We ran r²SCAN+rVV10 on a film of BN(0001) [P63/mmc] on KInTe2(100) [I4/mcm] and found that its ideal work of separation is 0.182 J/m², its closest atomic contact across the interface is 3.60 Å and its interfacial dipole shift is -0.191 eV.
When R-3m NaN3(01-12) on P63/mmc MoSe2(0001) is calculated with r²SCAN+rVV10 with HSE06 band edges, the barrier height for holes going from NaN3 to MoSe2 is -0.688 eV and the barrier height for electrons going from MoSe2 to NaN3 is 3.15 eV.
When a Li2O(111) [Fm-3m]/Bi2O2Se(112) [I4/mmm] stack is calculated with r²SCAN+rVV10 with HSE06 band edges, the barrier height for holes going from Li2O to Bi2O2Se is -0.866 eV and the barrier height for electrons going from Bi2O2Se to Li2O is 4.85 eV.
When the 2D heterostructure Mo0.75W0.25S2/HfS2 is calculated with r²SCAN+rVV10 with HSE06 band edges (remark: this method failed a lab check: barrier for holes), the barrier height for holes going from HfS2 to Mo0.75W0.25S2 is -0.701 eV.
When P63/mmc AlTi4N3(0001) on Pca21 ZrO2(210) is calculated with r²SCAN+rVV10 with HSE06 band edges (remark: this method failed a lab check: a barrier's change between two metals on one substrate), the n-SBH is 1.05 eV and the p-SBH is 4.45 eV.
When I41/a SrZnF4(101) on Pnma MgB4(001) is calculated with r²SCAN+rVV10 with HSE06 band edges, the barrier height for holes going from SrZnF4 to MgB4 is -5.53 eV and the barrier height for electrons going from MgB4 to SrZnF4 is 1.45 eV.
We ran r2SCAN on the Gd3Si5/ZnSe(001) contact and found that its interfacial energy σ is -0.837 J/m².
When a film of Gd3NbO7(010) [Cmcm] on MgTiO3(01-12) [R-3] is calculated with r²SCAN+rVV10, the ideal work of separation is 1.39 J/m², the closest atomic contact across the interface is 1.77 Å and the interfacial dipole shift is 0.584 eV.
When In3AsP2 (space group Cc) is calculated with HSE06 with spin-orbit coupling where it matters, over all directions, the electron effective mass m* is 0.07 m₀.
When a film of NdCd(100) [Pm-3m] on Si3N4(10-10) [P63/m] is calculated with r²SCAN+rVV10, the closest atomic contact across the interface is 2.40 Å and the interfacial dipole shift is -2.05 eV.
When P4/nmm BaHCl(001) on P63/mmc WSe2(0001) is calculated with r²SCAN+rVV10, the ideal work of separation is 0.236 J/m², the closest atomic contact across the interface is 3.35 Å and the interfacial dipole shift is 0.116 eV.
When the RhSi/Si(001) contact is calculated with r2SCAN, the interfacial energy σ is 1.37 J/m².